Formula; Symmetry; Method; Calculated VBM–CBM gap [eV]
Ca₂ScAuO₆; Fm-3m; HSE06; 3.56